Simulation summary

compound & symmetry & case & functional & remark & surface energy per unit area [J/m^2] \\
\hline
Au3 Ba1 Si1 (100) & I4mm & 4.7 Å film & PET-OMat-S (machine-learned potential) & - & 0.55 \\
SrCaPtAu & F-43m & (110) surface, 10.2 Å film & r²SCAN & - & 0.63 \\
Fe1 Sb1 V1 (11-20) & P63/mmc & 8.7 Å film & BEEF-vdW & doubtful: it includes the strain energy of another functional's geometry & 0.82 \\
Pd2NiSb6 & P-31m & (10-10) surface, 17.2 Å film & MACE-MPA-0 (machine-learned potential) & - & 0.57 \\
Ti3Cu2Al4 & C2/m & (001) surface, 13.5 Å film & r²SCAN & - & 1.76 \\
Ag4 Ga5 Zn2 (110) & C2/m & 8.7 Å film & r²SCAN & - & 0.65 \\
B4 Re1 U1 (010) & Cmmm & 13.9 Å film & GGA-PBEsol & - & 3.04 \\
Ge2 Pd2 Y1 (100) & I4/mmm & 8.4 Å film & r2SCAN+SOC & - & 1.40 \\
NaMgCuF6 & P312 & (11-20) surface, 10.3 Å film & GGA-PBEsol & - & 0.59 \\
MgSc4PdCu2 & R-3m & (11-20) surface, 9.3 Å film & r2SCAN+D3(BJ) & doubtful: it includes the strain energy of another functional's geometry & 1.51 \\
Lu1 O2 (010) & C2/m & 5.3 Å film & r²SCAN & - & 1.68 \\
Co4 Ni1 Pt4 (100) & I4/mmm & 7.9 Å film & PBEsol+SOC & - & 2.55 \\
CsYbI3 & Pnma & (100) surface, 8.6 Å film & HSE12 & doubtful: it includes the strain energy of another functional's geometry & 0.16 \\
LaCuS2 & P3m1 & (11-20) surface, 8.1 Å film & GGA-PBEsol & - & 0.53 \\
Mn5 Rh1 (10-10) & P-62m & 15.1 Å film & SevenNet-0 (machine-learned potential) & - & 2.25 \\
HfAlC2 & P4/mmm & (110) surface, 6.8 Å film & GGA-PBEsol & - & 1.47 \\
C1 N1 Nb2 (100) & Imm2 & 6.0 Å film & r²SCAN & - & 2.85 \\
RbK5As2 & P3m1 & (11-20) surface, 5.8 Å film & GGA-PBEsol & - & 0.17 \\
S5 Sn4 (001) & I4/m & 8.3 Å film & PET-OMAD-S (machine-learned potential) & - & 0.29 \\
KOsF6 & R-3 & (11-20) surface, 11.3 Å film & r²SCAN & - & 0.12 \\
Be4 Cd1 Te5 (100) & I-4m2 & 4.1 Å film & r²SCAN & - & 0.29 \\
C2 Se1 Sn1 Zr4 (11-20) & P-6m2 & 8.5 Å film & PET-MAD-S 1.6 (machine-learned potential) & - & 2.09 \\
Ag1 Ba1 Zn2 (11-20) & R-3m & 9.0 Å film & HISS+SOC & doubtful: it includes the strain energy of another functional's geometry & 0.65 \\
Mg4 Sr1 (101) & I4/m & 12.8 Å film & vdW-DF3-opt2 & doubtful: it includes the strain energy of another functional's geometry & 0.78 \\
Hf1 N2 Zn1 (11-20) & P3m1 & 6.5 Å film & HSE & - & 1.57 \\
Co1 Ni1 Si3 Ta1 (11-20) & R3m & 7.7 Å film & HSE12s & doubtful: it includes the strain energy of another functional's geometry & 2.16 \\
Ti5Te4 & I4/m & (101) surface, 10.3 Å film & GGA-PBEsol & - & 1.35 \\
Au1 Ba2 Se1 (010) & Pmmn & 13.1 Å film & HSE & doubtful: it includes the strain energy of another functional's geometry & 0.31 \\
Ni1 Ta8 (110) & I4/mmm & 6.7 Å film & optB88-vdW & doubtful: it includes the strain energy of another functional's geometry & 2.84 \\
Ge1 Ir1 Zn2 (0001) & P63/mmc & 8.2 Å film & HISS & doubtful: it includes the strain energy of another functional's geometry & 1.19 \\
At3 Cs1 K2 (10-10) & P-3m1 & 9.0 Å film & r2SCAN+D3(BJ)-ATM+SOC & doubtful: it includes the strain energy of another functional's geometry & 0.28 \\
Au1 In1 Te2 (001) & I-42m & 20.7 Å film & r²SCAN & - & 0.09 \\